Computed values

NaKCl₂ (No. 166) / EOM-CCSD / average transition energy of the F-center absorption band at the EOM-CCSD level 2.94 eV / lowest F-center absorption energy (EOM-CCSD) 2.94 eV / EOM-CCSD splitting of the F-centre absorption band 0.00 eV
MoHf₇Ba₁₆O₃₂ (No. 123) / PBE0 / cell volume per atom 17 Å3/atom
V₁₂PbO₃₀ (No. 1) / r²SCAN+U / shear modulus 40 GPa / Young's modulus 102 GPa
fcc iridium (No. 225), (331) surface plane / DFT-r2SCAN / surface energy σ 3.0 J m-2
Hf₂Sb₃Te (No. 58), (110) surface plane / r²SCAN+rVV10 / surface energy σ 0.8 J m-2
Hf₁₅Y₁₆GeO₅₆ (No. 166) / DFT-r2SCAN / cell volume per atom 13 Å3/atom
VScSi (No. 129), non-spin-polarized / r²SCAN+rVV10 / cell volume per atom 16 Å3/atom
wurtzite-derived WZn₃N₄ / G0W0@r²SCAN (with r²SCAN's spin-orbit coupling added) / minimum vertical band gap from one-shot GW with spin-orbit coupling 4.07 eV / calculated G0W0+SOC direct–fundamental gap difference 0.25 eV
Cd₂TeSe (No. 115) / the study of doping limits (r²SCAN+rVV10, against HSE06's band edges) / n-type pinning energy below the CBM -0.65 eV / p-type Fermi level limit above Ev -0.18 eV
NbTiCrO₆ (No. 102) / r²SCAN+U+rVV10 / calculated energy band gap 2.1 eV
tin tetraborate (No. 31) / DFT-PBEsol / shear modulus 120 GPa / Young's modulus 279 GPa
MnMgBi₂O₆ (No. 14) / DFT-r2SCAN / E_form -1.9 eV atom⁻¹